Calculated properties

| formula | system | method | remark | passivation reaction energy (negative if exothermic) exchanging atoms with H2 molecules (Fermi level at mid-gap of β-Ga2O3) [eV] |
|---|---|---|---|---|
| Si on Ga's site with added H near the interface of amorphous Al2O3 on β-Ga2O3(-201) | 2.3 Å deep, β-Ga2O3 side of interface 1 | r²SCAN | one site in one model; its depth differs with its charge; not checked against measurements | -0.62 |